{"compound": "near-interface Si dangling bond with three Si back-bonds at SiO₂/Si(001)", "system": "0.7 Å into the Si from interface 2, total charge 0, reaction: Si• + H2 → Si-H + H", "method": "r2SCAN + harmonic transition-state theory", "remark": "one path at one site in one model; the released atom ends up bonded, not free; an end point may not be fully relaxed; more than one step, with one saddle converged; only H's modes are counted; no tunnelling; the same calculation in HSE06 missed its lab check", "forward H/D kinetic isotope effect at 125 °C": 4.4, "forward H/D kinetic isotope effect at 400 °C": 2.8, "kr,H/kr,D at 125 °C": 4.2, "kr,H/kr,D at 400 °C": 2.3}
{"compound": "O vacancy near the interface of HfO₂/SiO₂ on the (001) surface of Si", "system": "1.1 Å into the amorphous SiO2 from interface 1, the upper (001) face of Si against SiO2, total charge 0, reaction: Si-Si + HF → Si-F + H-Si", "method": "r2SCAN + harmonic transition-state theory", "remark": "one path at one site in one model; may include a change elsewhere in the stack; only H's modes are counted, with one too many at the saddle; no tunnelling; not checked against measurements", "forward H/D kinetic isotope effect at 125 °C": 2.5, "forward H/D kinetic isotope effect at 400 °C": 1.6, "kr,H/kr,D at 125 °C": 1.4, "kr,H/kr,D at 400 °C": 1.2}
{"compound": "•Si≡(Ge,O,Si) dangling bond near the interface of the HfO₂/SiO₂/Si₀.₇₅Ge₀.₂₅(001) stack with the Si₀.₇₅Ge₀.₂₅ strained to Si", "system": "0.6 Å into the Si0.75Ge0.25 from interface 1, the upper (001) face of Si0.75Ge0.25 against SiO2, total charge 0, reaction: among the atoms of Si-Cl + H2O, a step that breaks Si-Cl and O-H and forms Si-O, Hf-Cl and O-H", "method": "r2SCAN + harmonic transition-state theory", "remark": "one path at one site in one model; a more direct path may be much lower; only H's modes are counted, with one too many at the saddle; no tunnelling; not checked against measurements", "forward H/D kinetic isotope effect at 125 °C": 2.2, "forward H/D kinetic isotope effect at 400 °C": 1.6, "kr,H/kr,D at 125 °C": 2.0, "kr,H/kr,D at 400 °C": 1.5}
{"compound": "a Si dangling bond (backed by two C and one N) near the interface of nitrided SiO2 on 4H-SiC(11-20)", "system": "0.6 Å into the 4H-SiC from interface 2, total charge 0, reaction: Si-H → bare Si + H in a nearby bond", "method": "r2SCAN + harmonic transition-state theory", "remark": "one path at one site in one model; the bonds that change differ from those named; only H's modes are counted; no tunnelling; the same calculation in HSE06 missed its lab check", "forward H/D kinetic isotope effect at 125 °C": 1.9, "forward H/D kinetic isotope effect at 400 °C": 1.6, "kr,H/kr,D at 125 °C": 2.3, "kr,H/kr,D at 400 °C": 1.8}
{"compound": "a Si dangling bond (backed by two Si and one O) near the interface of Hf0.5Zr0.5O2/SiO2 on Si(001)", "system": "0.6 Å into the Si from interface 1, the upper (001) face of Si against SiO2, total charge 0, reaction: Si• + H2 → Si-H + H", "method": "r2SCAN + harmonic transition-state theory", "remark": "one path at one site in one model; the released atom ends up bonded, not free; only H's modes are counted; no tunnelling; the same calculation in HSE06 missed its lab check", "forward H/D kinetic isotope effect at 125 °C": 4.7, "forward H/D kinetic isotope effect at 400 °C": 2.9, "kr,H/kr,D at 125 °C": 3.6, "kr,H/kr,D at 400 °C": 2.2}
{"compound": "near-interfacial V_O in an amorphous HfO₂/In₃GaZn₂O₈ bilayer, both layers amorphous", "system": "2.0 Å into the amorphous In3GaZn2O8 from interface 2, total charge +2, reaction: H in the O vacancy + H on a nearby anion → the vacancy + H2", "method": "r2SCAN + harmonic transition-state theory", "remark": "one path at one site in one model; only H's modes are counted, with one too many at the saddle; no tunnelling; not checked against measurements", "forward H/D kinetic isotope effect at 125 °C": 1.5, "forward H/D kinetic isotope effect at 400 °C": 1.1, "kr,H/kr,D at 125 °C": 1.0, "kr,H/kr,D at 400 °C": 1.0}
{"compound": "Si2N2O on Si(001)", "system": "Si dangling bond (backed by three Si, a centre of the Pb family) near the interface, 0.8 Å into the Si from interface 1, total charge 0, reaction: Si-H + H′2 → Si-H′ + HH′", "method": "r2SCAN + harmonic transition-state theory", "remark": "one path at one site in one model; only H's modes are counted; no tunnelling; the same calculation in HSE06 missed its lab check", "forward H/D kinetic isotope effect at 125 °C": 2.7, "forward H/D kinetic isotope effect at 400 °C": 2.3, "kr,H/kr,D at 125 °C": 2.6, "kr,H/kr,D at 400 °C": 2.2}
{"compound": "regular Ga-O bond near the interface of Al2O3 on Ga-terminated GaAs(001)", "system": "0.6 Å into the amorphous Al2O3 from interface 1, the upper cation-terminated (001) face of GaAs against Al2O3, total charge 0, reaction: Ga-O + H2 → Ga-H + H-O", "method": "r2SCAN + harmonic transition-state theory", "remark": "one path at one site in one model; only H's modes are counted; no tunnelling; not checked against measurements", "forward H/D kinetic isotope effect at 125 °C": 1.7, "forward H/D kinetic isotope effect at 400 °C": 1.8, "kr,H/kr,D at 125 °C": 2.6, "kr,H/kr,D at 400 °C": 1.9}
{"compound": "near-interfacial V_O in an amorphous Al₂O₃/InGaZn₄O₇ bilayer, both layers amorphous", "system": "0.2 Å into the amorphous InGaZn4O7 from interface 2, total charge +1, reaction: H in the O vacancy → the vacancy + H on a nearby anion", "method": "r2SCAN + harmonic transition-state theory", "remark": "one path at one site in one model; may include a change elsewhere in the stack; only H's modes are counted; no tunnelling; not checked against measurements", "forward H/D kinetic isotope effect at 125 °C": 1.8, "forward H/D kinetic isotope effect at 400 °C": 1.6}
{"compound": "normal O site near the interface of an amorphous Al₂O₃ film on amorphous InGaZnO₄", "system": "2.0 Å into the amorphous Al2O3 from interface 2, total charge +1, reaction: O-H → H on another O, sought towards the channel's middle", "method": "r2SCAN + harmonic transition-state theory", "remark": "one path at one site in one model; only H's modes are counted; no tunnelling; not checked against measurements", "forward H/D kinetic isotope effect at 125 °C": 3.8, "forward H/D kinetic isotope effect at 400 °C": 2.4}
{"compound": "terminal O atom attached to only one Hf near the a-HfO₂/monolayer WS₂ heterointerface", "system": "1.4 Å into the amorphous HfO2 from interface 1, total charge 0, reaction: O-H + H′2 → O-H′ + HH′", "method": "r2SCAN+rVV10 + harmonic transition-state theory", "remark": "one path at one site in one model; more than one step, with one saddle converged; only H's modes are counted, with one too many at the saddle; no tunnelling; not checked against measurements", "forward H/D kinetic isotope effect at 125 °C": 1.3, "forward H/D kinetic isotope effect at 400 °C": 1.3, "kr,H/kr,D at 125 °C": 1.3, "kr,H/kr,D at 400 °C": 1.3}
{"compound": "normal O site near the interface of an amorphous HfO₂ film on amorphous InGaZn₄O₇", "system": "0.9 Å into the amorphous InGaZn4O7 from interface 2, total charge +1, reaction: O-H → H on another O, sought towards the channel's middle", "method": "r2SCAN + harmonic transition-state theory", "remark": "one path at one site in one model; only H's modes are counted, with one too many at the saddle; no tunnelling; not checked against measurements", "forward H/D kinetic isotope effect at 125 °C": 0.8, "forward H/D kinetic isotope effect at 400 °C": 0.8, "kr,H/kr,D at 125 °C": 0.9, "kr,H/kr,D at 400 °C": 0.9}